compound, system, theory, remark, total ionisation cross section σ_ion for 200 eV electrons [Å²], total ionisation cross section σ_ion for 500 eV electrons [Å²], total ionisation cross section σ_ion for 1000 eV electrons [Å²]
gaseous CF3SO3H, name: trifluoromethanesulfonic acid, binary-encounter-Bethe (BEB) theory on Hartree-Fock orbitals with an ωB97M-V threshold, not checked against measurements, 9.13, 6.03, 3.84
gaseous CuHF, name: fluorohydridocopper, binary-encounter-Bethe (BEB) theory on Hartree-Fock orbitals with an ωB97M-V threshold, not checked against measurements; Hartree-Fock's electronic state may differ from DFT's, 3.84, 2.67, 1.77
gaseous SiF3(NCO), name: trifluoro(isocyanato)silane, binary-encounter-Bethe (BEB) theory on Hartree-Fock orbitals with an ωB97M-V threshold, not checked against measurements, 7.59, 4.98, 3.16
gaseous CF3Cl, name: chlorotrifluoromethane, binary-encounter-Bethe (BEB) theory on Hartree-Fock orbitals with an ωB97M-V threshold, not checked against measurements, 6.17, 3.99, 2.52
gaseous InF3(OMe2), name: (dimethyl ether)trifluoroindium, binary-encounter-Bethe (BEB) theory on Hartree-Fock orbitals with an ωB97M-V threshold, not checked against measurements, 11.3, 7.38, 4.68
gaseous PdF3, name: palladium trifluoride, binary-encounter-Bethe (BEB) theory on Hartree-Fock orbitals with an ωB97M-V threshold, not checked against measurements; its ionization threshold is unsure; Hartree-Fock's electronic state may differ from DFT's, 6.35, 4.30, 2.77
gaseous RuF5, name: ruthenium pentafluoride, binary-encounter-Bethe (BEB) theory on Hartree-Fock orbitals with an ωB97M-V threshold, not checked against measurements; its ionization threshold is unsure; Hartree-Fock's electronic state may differ from DFT's, 7.72, 5.29, 3.42
gaseous XeF3, name: xenon trifluoride, binary-encounter-Bethe (BEB) theory on Hartree-Fock orbitals with an ωB97M-V threshold, not checked against measurements; its ionization threshold is unsure, 6.05, 3.91, 2.47
gaseous AlF3(NCMe), name: (acetonitrile)trifluoroaluminium, binary-encounter-Bethe (BEB) theory on Hartree-Fock orbitals with an ωB97M-V threshold, not checked against measurements; its ionization threshold is unsure, 9.13, 5.82, 3.65
gaseous ClCN, name: cyanogen chloride, binary-encounter-Bethe (BEB) theory on Hartree-Fock orbitals with an ωB97M-V threshold, not checked against measurements, 4.61, 2.75, 1.67
gaseous ZrF2Cl2, name: dichlorodifluorozirconium, binary-encounter-Bethe (BEB) theory on Hartree-Fock orbitals with an ωB97M-V threshold, not checked against measurements; Hartree-Fock's electronic state may differ from DFT's, 8.92, 5.49, 3.40
gaseous OH, name: hydroxyl radical, binary-encounter-Bethe (BEB) theory on Hartree-Fock orbitals with an ωB97M-V threshold, not checked against measurements, 1.61, 1.03, 0.643